DFT results

amorphous indium gallium zinc oxide with an atomic ratio of In:Ga:Zn = 4:1:1, O atom (neighbours Ga at 1.80 Å (which has 4 O), In at 2.08 Å (5 O), In at 2.11 Å (6 O)), sample 5, generated by quenching, no defect introduced, smeared by 1 eV, energy axis anchored to the peak position measured for ZnO by r2SCAN with a full core hole (remark: such values missed their lab check; a learned potential made the glass) → O K-edge XANES onset energy at σ = 0.25 Mb 532.13 eV, absorption-weighted mean photon energy ⟨E⟩ at the O K edge from 528 to 548 eV 538.40 eV, 1st peak energy in O K-XANES (of 2 peaks) 534.1 eV, O K-edge NEXAFS peak energy (2nd peak out of 2) 539.2 eV
amorphous In-Ga-Zn oxide (In:Ga:Zn = 4:2:3), O atom (neighbours Ga at 1.90 Å (which has 4 O), Zn at 2.06 Å (4 O), In at 2.10 Å (4 O), In at 2.29 Å (5 O); 2.2 Å from the defect) at an O vacancy (charge +2; the missing O was bonded to 2 In, 1 Ga and 1 Zn; nearest metals In at 2.1 Å, Zn at 2.3 Å, Ga at 2.5 Å, In at 2.7 Å and In at 3.4 Å), 1 eV broadening, energy scale calibrated to ZnO's measured peak by LAK with a full core hole on r2SCAN geometries (remark: such values missed their lab check; a learned potential made the glass) → O K-edge XANES onset energy at σ = 0.25 Mb 531.93 eV, absorption-weighted mean photon energy ⟨E⟩ at the O K edge from 528 to 548 eV 538.39 eV, 1st peak energy in O K-XANES (of 4 peaks) 534.2 eV, O K-edge NEXAFS peak energy (2nd peak out of 4) 536.6 eV, photon energy at the 3rd of 4 O K-edge absorption maxima 539.4 eV, E_peak (O K-edge XAS, peak 4 of 4) 542.6 eV
non-crystalline InGaZnO4 formed by cooling at 270 kelvin per picosecond, O atom (neighbours Zn at 1.98 Å (which has 4 O), Zn at 2.11 Å (3 O), In at 2.13 Å (6 O), In at 2.16 Å (5 O); 2.82 Å from the defect) at an O vacancy (charge 0; the missing O was bonded to 2 In and 1 Zn; nearest metals Zn at 1.7 Å, In at 1.8 Å, In at 2.3 Å, Ga at 3.2 Å and Ga at 3.2 Å), smeared by 1 eV, energy axis anchored to the peak position measured for ZnO by LAK with a full core hole on r2SCAN geometries (remark: such values missed their lab check; a learned potential made the glass) → O K-edge XANES onset energy at σ = 0.25 Mb 531.59 eV, absorption-weighted mean photon energy ⟨E⟩ at the O K edge from 528 to 548 eV 538.22 eV, 1st peak energy in O K-XANES (of 2 peaks) 533.7 eV, O K-edge NEXAFS peak energy (2nd peak out of 2) 537.7 eV
amorphous Ga-Zn-O with Ga:Zn = 2:1, O atom (neighbours Ga at 1.82 Å (which has 4 O), Ga at 1.97 Å (5 O), Ga at 2.11 Å (5 O), Ga at 2.24 Å (5 O)), sample 5, generated by quenching, no defect introduced, smeared by 1 eV, energy axis anchored to the peak position measured for ZnO by r2SCAN with a full core hole (remark: such values missed their lab check; a learned potential made the glass) → O K-edge XANES onset energy at σ = 0.25 Mb 532.43 eV, absorption-weighted mean photon energy ⟨E⟩ at the O K edge from 528 to 548 eV 538.94 eV, 1st peak energy in O K-XANES (of 4 peaks) 533.9 eV, O K-edge NEXAFS peak energy (2nd peak out of 4) 535.5 eV, photon energy at the 3rd of 4 O K-edge absorption maxima 539.1 eV, E_peak (O K-edge XAS, peak 4 of 4) 547.2 eV
amorphous In-Zn-O with In:Zn = 1:1, mean spectrum of 8 random O atoms, sample 6, generated by quenching, no defect introduced, smeared by 1 eV, energy axis anchored to the peak position measured for ZnO by LAK with a full core hole on r2SCAN geometries (remark: such values missed their lab check; a learned potential made the glass) → O K-edge XANES onset energy at σ = 0.25 Mb 531.71 eV, absorption-weighted mean photon energy ⟨E⟩ at the O K edge from 528 to 548 eV 538.34 eV, energy of the sole O K-edge XANES peak 533.9 eV
amorphous indium gallium zinc oxide with an atomic ratio of In:Ga:Zn = 1:3:6, random O atom, without defects by LAK with a full core hole on r2SCAN geometries (remark: such values missed their lab check; a learned potential made the glass) → site-averaged O K-edge XANES onset energy (64 sites, 0.25 Mb cross-section criterion, 1 eV broadening, energy scale aligned with the measured ZnO peak) 532.19 eV, photon energy at which the O K-edge absorption cross-section rises to 0.25 Mb (lowest of 64 sites, 1 eV broadening, calibrated on the experimental ZnO peak) 531.02 eV, onset energy E_onset of the O K absorption edge at 0.25 Mb (largest of 64 site values, 1 eV broadening, calibrated against the measured ZnO peak) 533.45 eV, O K-edge NEXAFS onset scatter (1σ, N = 64 sites) 0.45 eV, average O K-edge NEXAFS onset energy (8 sites each bonded to 2 Ga and 1 Zn, 0.25 Mb cross-section criterion, 1 eV broadening, aligned using the experimental ZnO peak) 532.55 eV, average O K-edge NEXAFS onset energy (3 sites each bonded to 2 Ga and 2 Zn, 0.25 Mb cross-section criterion, 1 eV broadening, aligned using the experimental ZnO peak) 533.05 eV
amorphous In-Ga-Zn oxide (In:Ga:Zn = 1:3:2), O atom (neighbours Ga at 1.93 Å (which has 5 O), Ga at 1.94 Å (5 O), Zn at 2.04 Å (5 O), In at 2.16 Å (5 O)), defect-free, quenched sample 7, 1 eV broadening, energy scale calibrated to ZnO's measured peak by r2SCAN with a full core hole (remark: such values missed their lab check; a learned potential made the glass) → O K-edge XANES onset energy at σ = 0.25 Mb 532.61 eV, absorption-weighted mean photon energy ⟨E⟩ at the O K edge from 528 to 548 eV 538.97 eV, 1st peak energy in O K-XANES (of 3 peaks) 535.0 eV, O K-edge NEXAFS peak energy (2nd peak out of 3) 540.0 eV, photon energy at the 3rd of 3 O K-edge absorption maxima 542.6 eV
amorphous Ga-Zn-O with Ga:Zn = 1:1, O atom (neighbours Ga at 1.83 Å (which has 4 O), Zn at 1.89 Å (4 O), Zn at 1.90 Å (4 O)), sample 3, generated by quenching, no defect introduced, smeared by 1 eV, energy axis anchored to the peak position measured for ZnO by r2SCAN with half a core hole (remark: such values missed their lab check; a learned potential made the glass) → O K-edge XANES onset energy at σ = 0.25 Mb 532.17 eV, absorption-weighted mean photon energy ⟨E⟩ at the O K edge from 528 to 548 eV 539.05 eV, 1st peak energy in O K-XANES (of 3 peaks) 536.1 eV, O K-edge NEXAFS peak energy (2nd peak out of 3) 538.7 eV, photon energy at the 3rd of 3 O K-edge absorption maxima 542.4 eV
amorphous indium gallium zinc oxide with an atomic ratio of In:Ga:Zn = 3:2:1, O atom (of a hydroxyl; neighbours In at 2.07 Å (which has 5 O), In at 2.14 Å (6 O); H at 0.976 Å; 0.98 Å from the defect) at interstitial H (charge +1; as a hydroxyl; nearest metals In at 2.6 Å, Ga at 2.6 Å, In at 2.8 Å, In at 3.1 Å and In at 3.1 Å), smeared by 1 eV, energy axis anchored to the peak position measured for ZnO by r2SCAN with half a core hole (remark: such values missed their lab check; a learned potential made the glass; includes a lasting rearrangement of the glass) → O K-edge XANES onset energy at σ = 0.25 Mb 533.04 eV, absorption-weighted mean photon energy ⟨E⟩ at the O K edge from 528 to 548 eV 539.93 eV, 1st peak energy in O K-XANES (of 2 peaks) 534.6 eV, O K-edge NEXAFS peak energy (2nd peak out of 2) 539.2 eV
amorphous indium gallium zinc oxide with an atomic ratio of In:Ga:Zn = 3:1:1, O atom (of a hydroxyl; neighbours Ga at 1.88 Å (which has 4 O), Zn at 2.15 Å (5 O), In at 2.32 Å (6 O); H at 1.023 Å; 1.02 Å from the defect) at interstitial H (charge +1; as a hydroxyl; nearest metals In at 2.5 Å, Ga at 2.6 Å, Zn at 2.6 Å, In at 2.6 Å and In at 2.7 Å), smeared by 1 eV, energy axis anchored to the peak position measured for ZnO by r2SCAN with a full core hole (remark: such values missed their lab check; a learned potential made the glass) → O K-edge XANES onset energy at σ = 0.25 Mb 533.68 eV, absorption-weighted mean photon energy ⟨E⟩ at the O K edge from 528 to 548 eV 539.94 eV, 1st peak energy in O K-XANES (of 2 peaks) 535.8 eV, O K-edge NEXAFS peak energy (2nd peak out of 2) 539.5 eV
amorphous In-Ga-O with In:Ga = 3:1, O atom (neighbours In at 2.10 Å (which has 5 O), In at 2.15 Å (6 O), In at 2.17 Å (6 O)), sample 7, generated by quenching, no defect introduced, smeared by 1 eV, energy axis anchored to the peak position measured for ZnO by LAK with a full core hole on r2SCAN geometries (remark: such values missed their lab check; a learned potential made the glass) → O K-edge XANES onset energy at σ = 0.25 Mb 531.16 eV, absorption-weighted mean photon energy ⟨E⟩ at the O K edge from 528 to 548 eV 538.05 eV, 1st peak energy in O K-XANES (of 4 peaks) 532.7 eV, O K-edge NEXAFS peak energy (2nd peak out of 4) 536.2 eV, photon energy at the 3rd of 4 O K-edge absorption maxima 538.6 eV, E_peak (O K-edge XAS, peak 4 of 4) 543.0 eV
amorphous indium gallium zinc oxide with an atomic ratio of In:Ga:Zn = 2:1:1, O atom (of a hydroxyl; neighbours Zn at 2.00 Å (which has 4 O), In at 2.26 Å (5 O), In at 2.40 Å (5 O); H at 0.983 Å; 0.98 Å from the defect) at interstitial H (charge +1; as a hydroxyl; nearest metals Zn at 2.6 Å, In at 2.7 Å, In at 3.0 Å, In at 3.0 Å and In at 3.0 Å), smeared by 1 eV, energy axis anchored to the peak position measured for ZnO by r2SCAN with a full core hole (remark: such values missed their lab check; a learned potential made the glass; includes a lasting rearrangement of the glass) → O K-edge XANES onset energy at σ = 0.25 Mb 533.16 eV, absorption-weighted mean photon energy ⟨E⟩ at the O K edge from 528 to 548 eV 539.33 eV, energy of the sole O K-edge XANES peak 537.0 eV
amorphous indium gallium zinc oxide with an atomic ratio of In:Ga:Zn = 2:3:1, O atom (neighbours Ga at 1.96 Å (which has 5 O), In at 2.05 Å (5 O), In at 2.09 Å (6 O)), sample 2, generated by quenching, no defect introduced, smeared by 1 eV, energy axis anchored to the peak position measured for ZnO by r2SCAN with half a core hole (remark: such values missed their lab check; a learned potential made the glass) → O K-edge XANES onset energy at σ = 0.25 Mb 531.30 eV, absorption-weighted mean photon energy ⟨E⟩ at the O K edge from 528 to 548 eV 538.84 eV, 1st peak energy in O K-XANES (of 4 peaks) 532.6 eV, O K-edge NEXAFS peak energy (2nd peak out of 4) 537.5 eV, photon energy at the 3rd of 4 O K-edge absorption maxima 540.0 eV, E_peak (O K-edge XAS, peak 4 of 4) 545.8 eV
amorphous indium gallium zinc oxide with an atomic ratio of In:Ga:Zn = 2:1:2, O atom (neighbours Ga at 1.97 Å (which has 5 O), In at 2.13 Å (7 O), In at 2.17 Å (5 O), Zn at 2.40 Å (5 O)), sample 5, generated by quenching, no defect introduced, smeared by 1 eV, energy axis anchored to the peak position measured for ZnO by r2SCAN with a full core hole (remark: such values missed their lab check; a learned potential made the glass) → O K-edge XANES onset energy at σ = 0.25 Mb 531.49 eV, absorption-weighted mean photon energy ⟨E⟩ at the O K edge from 528 to 548 eV 538.39 eV, 1st peak energy in O K-XANES (of 2 peaks) 533.0 eV, O K-edge NEXAFS peak energy (2nd peak out of 2) 539.5 eV
amorphous In-Zn oxide (In:Zn = 1:3), O atom (neighbours Zn at 1.94 Å (which has 4 O), Zn at 1.95 Å (5 O), Zn at 1.96 Å (4 O), Zn at 2.04 Å (4 O)), defect-free, quenched sample 7, 1 eV broadening, energy scale calibrated to ZnO's measured peak by LAK with a full core hole on r2SCAN geometries (remark: such values missed their lab check; a learned potential made the glass) → O K-edge XANES onset energy at σ = 0.25 Mb 531.99 eV, absorption-weighted mean photon energy ⟨E⟩ at the O K edge from 528 to 548 eV 538.82 eV, 1st peak energy in O K-XANES (of 4 peaks) 534.2 eV, O K-edge NEXAFS peak energy (2nd peak out of 4) 538.2 eV, photon energy at the 3rd of 4 O K-edge absorption maxima 541.2 eV, E_peak (O K-edge XAS, peak 4 of 4) 543.9 eV
amorphous In-Ga oxide (In:Ga = 1:5), mean spectrum of 8 random O atoms, defect-free, quenched sample 7, 1 eV broadening, energy scale calibrated to ZnO's measured peak by LAK with a full core hole on r2SCAN geometries (remark: such values missed their lab check; a learned potential made the glass) → O K-edge XANES onset energy at σ = 0.25 Mb 532.46 eV, absorption-weighted mean photon energy ⟨E⟩ at the O K edge from 528 to 548 eV 538.93 eV, energy of the sole O K-edge XANES peak 534.7 eV